Computed values

bare cubic TaN(100), distorted, surface Ta atom (bonded to 5 N, and to N of the adsorbate; 0.6 Å below the adsorbate-free surface's top heavy atom) beside intact adsorbed NMe3, coverage 0.65 per nm²
functional: r²SCAN+rVV10
remark: the thin slab distorts; the surface is metastable, as it has a lower form
smallest bond length d(Ta–N): 2.18 Å
longest Ta–N bond length: 2.35 Å
Ta–N bond length to the adsorbate: 2.43 Å

OH-terminated amorphous Ta2O5 (4.7 OH nm⁻²), Ta atom (in C12H29N3Ta; bonded to 3 N, and to 2 O of the surface) of the adsorbed product of the step O-H* + Ta(NtBu)(NEt2)3 → O-Ta(NtBu)(NEt2)2* + HNEt2, adsorbed at an areal density of 0.79/nm²
functional: r²SCAN+rVV10
remark: one small patch, and a learned potential made the glass; the surface is metastable, as it has a lower form; the product may have lower forms
smallest bond length d(Ta–N): 1.80 Å
longest Ta–N bond length: 2.01 Å
closest Ta–O contact distance to the surface: 2.14 Å
d_max(Ta–O_surf): 2.16 Å
Δz above the uppermost heavy atom of the adsorbate-free surface: -0.2 Å